P21/c monoclinic ZrO2 with cation-site Nb (6.25%) and anion-site N (3.12%), fully relaxed, single Zr30Nb2O62N2 SQS | r2SCAN+rVV10 | effective coordination number (ECN) of N: 3.4 | average first-shell bond length of N: 2.113 Å
amorphous Si3N4 with 4.3 NH2 and 4.3 NH per 100 Å² of surface, reaction N-H* + MoCl5 → N-MoCl4* + HCl, slab cell with a surface area of 1.16 nm² | HSE06-D3(BJ)//r2SCAN+rVV10 (remark: not checked against measurements; its edge-sharing tetrahedra may be unusually reactive; one patch of a glass that a learned potential made; the slab has a lower form) | reaction energy from the separated reactants to the separated products: -0.89 eV | annealed-surface reaction energy, separated reactants to separated products: -1.24 eV
the gas-phase dissociative electron attachment e⁻ + SiH3(vinyl) → SiH3 + C2H3⁻ | B2GP-PLYP-D3(BJ)//ωB97X-D3(BJ) (remark: not checked against measurements) | minimum energy thermochemically required for the reaction at 0 K: 3.46 eV
bare Rh(111) surface, Cl atom (bonded to 3 Rh of the surface) of reacted WCl6 (split into Cl5W (on Rh) and Cl (on Rh)), adsorbate coverage of 1.01 per nm² | r2SCAN+rVV10 (remark: other products may be lower) | minimum adsorbate–substrate bond length d(Cl–Rh): 2.42 Å | longest Cl–Rh bond length to the surface: 2.45 Å | vertical distance above the highest heavy atom of the adsorbate-free surface: 1.9 Å
corundum (aluminium oxide), substitutional Ce on the Al site (Ce_Al), defects of charge +1 at 1×10²⁰ cm⁻³, 300 K, single-mode relaxation time approximation, no scattering by free electrons or holes | r2SCAN + T-matrix and Boltzmann transport (remark: this method missed its lab check on dopants that give free carriers; the defect's scattering is probably a little low; may not be converged in the phonon mesh) | upper cutoff frequency for 50% of the cumulative phonon thermal conductivity: 5.3 THz | MFP at the 50% point of the phonon thermal conductivity accumulation function: 31 nm
CHCCHCC* dissociation into CHCC* and CHC* on the Al/Ir-terminated IrAl(110) surface | harmonic transition-state theory on r2SCAN+rVV10//rev-vdW-DF2 (remark: the same calculation in rev-vdW-DF2 missed its lab check on barriers) | log10 k_fwd (s⁻¹) at 200 °C: -10.2 | log10 k_fwd (s⁻¹) at 300 °C: -6.1 | log10 k_fwd (s⁻¹) at 400 °C: -3.2 | common logarithm of the rate constant of the back reaction in s⁻¹ per site, at 300 °C and unit coverages: 2.4
SiH3Cl on the Si-terminated tetragonal MoSi2(112) surface at an initial O coverage of 12.1 atoms/nm², lateral cell area: 1.24 nm² | rev-vdW-DF2 (remark: the surface itself rearranges; the layer has a lower arrangement that the search missed; may include a further rebuilding of the surface) | net charge of the adsorbed species by Bader analysis: 0.09 e | change in work function due to adsorption: -0.86 eV | harmonic ν_max of the adsorbate: 2248 cm⁻¹
antipolar orthorhombic Pbca Hf0.5Zr0.5O2 with a gallium cation fraction of 6.25% and a compensating oxygen-vacancy concentration of 1.56% of O sites, lattice-matched to the polar phase's (111) plane under +1% biaxial strain, own minimum-energy orientation, cation disorder from a single Hf15Zr15Ga2O63 SQS | r2SCAN meta-GGA (remark: not checked against measurements) | energy relative to the polar orthorhombic Pca2_1 film: 3.4 meV per formula unit
a-InGaZnO (In:Ga:Zn = 1:1:2), H atom (neighbours Zn at 1.65 Å (which has 3 O), In at 2.10 Å (5 O); nearest O at 2.63 and 2.78 Å) at an O vacancy holding one H (charge +1; as H on metal; the missing O was bonded to 1 In and 2 Zn; nearest metals Zn at 1.8 Å, In at 2.0 Å, Zn at 2.8 Å, Zn at 2.9 Å and Zn at 3.0 Å) | HSE06 on r2SCAN geometries (remark: such values missed their lab check, which had only other elements; a learned potential made the glass) | ²H quadrupolar coupling constant (C_Q): 0.044 MHz | quadrupole asymmetry parameter η: 0.63
hexagonal La2O3 in P-3m1, Al on La's site, charge -1, spin 1/2, about Cs symmetry, nucleus: La with 7 O at 2.35 to 2.70 Å, 6.81 Å from the atom with the most spin | DD-PBE0 on HSE06 geometries (remark: hardly checked against measurements for such a metal; the cell is far too small for this state; the orbital term is left out, and may be large; the isotropic part lacks core polarization) | isotropic hyperfine constant a_iso of ¹³⁹La: 13.7 MHz | anisotropic ¹³⁹La hyperfine coupling constant b (A∥ = a + 2b): -0.26 MHz
otherwise H-covered Si(110), reaction F* + H* → HF(g) (recombinative desorption) at two bonded surface atoms (Si-F and Ge-H), 1.25 nm² cell | HSE06-D3(BJ)//r2SCAN+rVV10 (remark: r2SCAN+rVV10 missed its lab check on barriers) | energy barrier: 2.79 eV | Ea,rev (from adsorbed products): 0.30 eV | overall Ea (max. rise from any state to a later state, incl. desorption): 2.79 eV
hexagonal zirconium monophosphide | r2SCAN + Boltzmann transport with electron-phonon scattering (remark: this method missed its lab check) | a-axis phonon-limited resistivity at 295 K: 24.9 μΩ-cm | ρc(295 K), phonon-limited: 42.8 μΩ-cm | phonon-limited ρ (295 K, from direction-averaged σ): 28.9 μΩ-cm | EMFP at 295 K (ρλ product / phonon-limited resistivity): 8.63 nm